When tetragonal SnMo2CGe2 (I-4m2, no. 119) is calculated with LDA, the calculated band gap is 0.00 eV.
We ran PET-OMat-S (machine-learned potential) on orthorhombic Hf2ZrCo3Zn3In3 (Imm2, no. 44) and found that its volume is 16.4 Å³/atom.